Calculated properties

crystal  case  functional  remark  result
O3 adsorbed on zinc-blende ZnS(110) bearing a 1:1 H2S:top-Zn layer in which one third of the H2S is dissociated into SH and H  associative (non-dissociative) adsorption at 0.82 nm⁻²  HSE06-D3//r2SCAN+rVV10  not checked against measurements; at best metastable, as a reacted form is lower in r2SCAN+rVV10  Ead (negative values indicate attraction to the surface) -0.19 eV
Al(CH3CH(CH2)CH3)2(acac) adsorbed on Al-terminated NiAl(100)  acac: acetylacetonate  optB88-vdW//rev-vdW-DF2  the same calculation in rev-vdW-DF2 missed its lab check  adsorption energy, with more negative values meaning stronger binding -3.62 eV; ΔE_form (ref. Al(s), CH4(g), H2O(g), H2(g)) 4.51 eV
HN(CH3)2 adsorbed on Al/Cu-terminated θ-CuAl2(101)  -  r2SCAN+rVV10//rev-vdW-DF2  the same calculation in rev-vdW-DF2 missed its lab check  adsorption energy, with more negative values meaning stronger binding -1.36 eV; E_f [CH4(g)/NH3(g)/H2(g) reference] 0.75 eV
InMe3 adsorbed on GaN(10-10), with one F on each top Ga and one H on each top N  associative (non-dissociative) adsorption at 1.01 nm⁻²  HSE06-D3//r2SCAN+rVV10  not checked against measurements; at best metastable, as a reacted form is lower in r2SCAN+rVV10  Ead (negative values indicate attraction to the surface) -0.93 eV
SiH3Cl adsorbed on Si-terminated CoSi2(111) precovered with 0.7 iPr-dad per nm²  1.49 nm² cell, iPr-dad: 1,4-diisopropyl-1,4-diazabutadiene  rev-vdW-DF2  this method missed its lab check on clean surfaces  adsorption energy, with more negative values meaning stronger binding -0.39 eV
SiH3Cl adsorbed on Si-terminated C54-TiSi2(111) precovered with 8.8 Br per nm²  1.36 nm² cell  RPBE//rev-vdW-DF2  the same calculation in rev-vdW-DF2 missed its lab check on clean surfaces; the surface itself rearranges; the layer rearranges into a lower form than its reference; the search may have missed a lower arrangement of the layer; may include a further rebuilding of the surface; the layer is metastable  adsorption energy, with more negative values meaning stronger binding 0.17 eV
Al(CH3CH(CH2)CH3)3 adsorbed on Al/Sc-terminated Al3Sc(111) precovered with 2.0 Me-amd per nm²  2.03 nm² cell, Me-amd: N,N'-dimethylacetamidinate  rev-vdW-DF2  this method missed its lab check on clean surfaces  adsorption energy, with more negative values meaning stronger binding -0.72 eV; change in adsorbate binding energy from the clean surface (positive = weakened, negative = strengthened) 0.85 eV
Pt(MeCp)Me3 adsorbed on bare wurtzite ZnO(10-10)  coverage 0.75 per nm², intact  rev-vdW-DF2//r2SCAN+rVV10  not checked against measurements; partly dissociated, with a bond stretched by over 18%  Ead (negative values indicate attraction to the surface) -1.04 eV
MoCp(CO)2(NO) adsorbed on Mo(321) precovered with 6.6 CO per nm²  A = 1.67 nm²  optB88-vdW//rev-vdW-DF2  the same calculation in rev-vdW-DF2 missed its lab check on clean surfaces  adsorption energy, with more negative values meaning stronger binding -4.73 eV
acetic acid adsorbed on Si(100)-(2×1), with one Br on each dimer atom  associative (non-dissociative) adsorption at 0.85 nm⁻²  ωB97M-V//r2SCAN+rVV10  not checked against measurements  Ead (negative values indicate attraction to the surface) -0.32 eV
ruthenocene on clean Pt(111)  associative (non-dissociative) adsorption at 0.94 nm⁻²  r2SCAN+rVV10  this method missed its lab check; the program warned about an electronic state; partly dissociated, with a bond stretched by over 18%  Ead (negative values indicate attraction to the surface) -2.27 eV
HCl on the Al-terminated (110) surface of Al3Ti precovered with 11.4 Cl/nm²  A = 1.4 nm²  r2SCAN+rVV10//rev-vdW-DF2  the same calculation in rev-vdW-DF2 missed its lab check on clean surfaces; the surface itself rearranges; the layer rearranges into a lower form than its reference; an adsorbed state may be short-lived; the layer has a lower arrangement that the search missed; may include a further rebuilding of the surface  adsorption energy, with more negative values meaning stronger binding -0.27 eV; change in adsorbate binding energy from the clean surface (positive = weakened, negative = strengthened) -0.03 eV
Sn(NMe2)4 adsorbed on bare bixbyite Y2O3(111)  associative (non-dissociative) adsorption at 0.52 nm⁻²  r2SCAN+rVV10  not checked against measurements  Ead (negative values indicate attraction to the surface) -2.87 eV
MeOH adsorbed on fluorinated monoclinic ZrO2(001), with 7.5 bridging F per nm²  associative (non-dissociative) adsorption at 0.93 nm⁻²  RPBE-D3//r2SCAN+rVV10  not checked against measurements  Ead (negative values indicate attraction to the surface) -1.11 eV
SiH2Cl2 adsorbed on Ru/Si-terminated CsCl-type RuSi(110) precovered with 16.5 Ru per nm²  0.97 nm² cell  rev-vdW-DF2  this method missed its lab check on clean surfaces; the program warned about an electronic state; an adsorbed state may be short-lived; it may split as it lands  adsorption energy, with more negative values meaning stronger binding -0.77 eV
atomic F adsorbed on Al-terminated RuAl(100) precovered with 14.9 F per nm²  A = 1.07 nm²  RPBE//rev-vdW-DF2  the same calculation in rev-vdW-DF2 missed its lab check on clean surfaces; the surface itself rearranges; the layer rearranges into a higher form than its reference, and a lower one may exist  adsorption energy, with more negative values meaning stronger binding -3.95 eV; change in adsorbate binding energy from the clean surface (positive = weakened, negative = strengthened) 1.61 eV
CO2 on Rh(211) with 9.4 preadsorbed CO per nm²  A = 1.07 nm²  RPBE//rev-vdW-DF2  the same calculation in rev-vdW-DF2 missed its lab check on clean surfaces  adsorption energy, with more negative values meaning stronger binding 0.21 eV
O2 adsorbed on Al-terminated Ni2Al3(10-11)  -  r2SCAN+rVV10//rev-vdW-DF2  the same calculation in rev-vdW-DF2 missed its lab check; some starts fell apart, so it may be short-lived  adsorption energy, with more negative values meaning stronger binding -3.88 eV; formation energy w.r.t. H2O(g) + H2(g) 1.08 eV
N2O on fluorinated anatase TiO2(101), 5.2 terminal + 5.2 bridging F per nm²  associative (non-dissociative) adsorption at 0.86 nm⁻²  ωB97M-V//r2SCAN+rVV10  not checked against measurements  Ead (negative values indicate attraction to the surface) -0.23 eV
H2O2 adsorbed on Ir(111) precovered with 1.9 (Cp) per nm²  1.61 nm² cell  rev-vdW-DF2  this method missed its lab check on clean surfaces; the layer has a lower arrangement that the search missed  adsorption energy, with more negative values meaning stronger binding -0.68 eV
Al(CH3)3* on Al-terminated D0₂₃ (tI16) ZrAl3(110)  -  optB88-vdW//rev-vdW-DF2  the same calculation in rev-vdW-DF2 missed its lab check; some starts fell apart, so it may be short-lived  adsorption energy, with more negative values meaning stronger binding -1.17 eV; formation energy referenced to solid Al and gas-phase CH4 and H2 0.65 eV
SiH2Cl2 adsorbed on Co/Si-terminated CoSi(100) precovered with 13.7 Si per nm²  1.17 nm² cell  RPBE//rev-vdW-DF2  the same calculation in rev-vdW-DF2 missed its lab check on clean surfaces  adsorption energy, with more negative values meaning stronger binding 0.21 eV
H2 adsorbate on the IrAl(110) slab with mixed Al–Ir termination and a pre-existing I adlayer of 4.9 atoms/nm²  A = 1.02 nm²  rev-vdW-DF2  this method missed its lab check on clean surfaces; it may split as it lands  adsorption energy, with more negative values meaning stronger binding -0.07 eV; change in adsorbate binding energy from the clean surface (positive = weakened, negative = strengthened) -0.03 eV
Ru(EtCp)2 adsorbed on hydroxylated β-Ga2O3(010), with 5.8 terminal OH and 5.8 bridging OH per nm²  associative (non-dissociative) adsorption at 0.73 nm⁻²  HSE06-D3//r2SCAN+rVV10  not checked against measurements  Ead (negative values indicate attraction to the surface) -1.07 eV
Ni/Si-terminated NiSi(111) precovered with 1.9 (EtCp) per nm², with SiH2Cl2 adsorbed  A = 1.54 nm²  rev-vdW-DF2  this method missed its lab check on clean surfaces; an adsorbed state may be short-lived  adsorption energy, with more negative values meaning stronger binding -0.47 eV
Si2H6 adsorbed on Si-terminated tetragonal MoSi2(112) precovered with 6.5 Br per nm²  1.24 nm² cell  optB88-vdW//rev-vdW-DF2  the same calculation in rev-vdW-DF2 missed its lab check on clean surfaces; the surface itself rearranges; the layer has a lower arrangement that the search missed  adsorption energy, with more negative values meaning stronger binding -0.47 eV; change in adsorbate binding energy from the clean surface (positive = weakened, negative = strengthened) -0.01 eV
Ti(N(CH3)2)2Cl2 adsorbed on Al-terminated γ-TiAl(110) precovered with 6.6 H per nm²  A = 1.37 nm²  r2SCAN+rVV10//rev-vdW-DF2  the same calculation in rev-vdW-DF2 missed its lab check on clean surfaces; the energy of spin polarization is rev-vdW-DF2's; the layer rearranges into a lower form than its reference; the slab's lower magnetic state isn't used  adsorption energy, with more negative values meaning stronger binding -2.85 eV; change in adsorbate binding energy from the clean surface (positive = weakened, negative = strengthened) -0.34 eV
CH3CH2OH on Ru(0001) with 2.0 preadsorbed CH2CHCHCH2 per nm²  A = 1.02 nm²  optB88-vdW//rev-vdW-DF2  the same calculation in rev-vdW-DF2 missed its lab check on clean surfaces  adsorption energy, with more negative values meaning stronger binding -0.73 eV
ZrCl4 adsorbed on α-quartz SiO2(0001) with 9.7 F per nm²  coverage 0.70 per nm², intact  HSE06-D3//r2SCAN+rVV10  not checked against measurements  Ead (negative values indicate attraction to the surface) -0.51 eV
Ti(OMe)4 adsorbed on bare monoclinic HfO2(-111)  coverage 0.76 per nm², intact  r2SCAN+rVV10  not checked against measurements; counts from the monomer, though the vapour can be largely dimers  Ead (negative values indicate attraction to the surface) -3.92 eV
HNMe2 adsorbed on Ge(110), with one H on each top Ge atom  coverage 0.74 per nm², intact  ωB97M-V//r2SCAN+rVV10  not checked against measurements  Ead (negative values indicate attraction to the surface) -0.36 eV
Hf(NEtMe)4 adsorbed on fluorinated bixbyite In2O3(111), with 3.4 bridging F per nm²  associative (non-dissociative) adsorption at 0.56 nm⁻²  ωB97M-V//r2SCAN+rVV10  not checked against measurements; a bond of the surface opens  Ead (negative values indicate attraction to the surface) -3.05 eV